With sX-LDA, we obtain for rhombohedral Ga3VO7 (gallium vanadium oxide) in R3m, No. 160 ((11-20) plane strained biaxially by +2%, remaining dimensions unchanged) a calculated band-gap energy of 4.9 eV.
Calculations on trigonal CsMgBiBr6 (cesium magnesium bismuth bromide) in P312, No. 149 with HSE yield a calculated band-gap energy of 4.3 eV.
With HSE, we obtain for trigonal GaAl5As6 (gallium aluminum arsenide) in P3m1, No. 156 a calculated band-gap energy of 2.0 eV.
With HSE, we obtain for tetragonal Ba4H4ICl3 in I4mm, No. 107 a calculated band-gap energy of 4.3 eV.
With HSE, we obtain for YPd2AlGa2 in P-3m1 (on the lattice of YPd2ZnGa2) a calculated band-gap energy of 0.0 eV.
Calculations on GaSiIO6 in P312 with HSE yield a calculated band-gap energy of 2.4 eV.
Calculations on rhombohedral germanium monotelluride (at 1 gigapascals) with BLYP yield a calculated band-gap energy of 0.6 eV. In the lab, GeTe (R3m) at ambient pressure shows an optical gap of 0.5 eV.
With HSE, we obtain for cubic V (vanadium metal) in Fd-3m, No. 227 a calculated band-gap energy of 0.0 eV. In the lab, V (phase not stated) shows a band gap of 0 eV (metallic, no gap).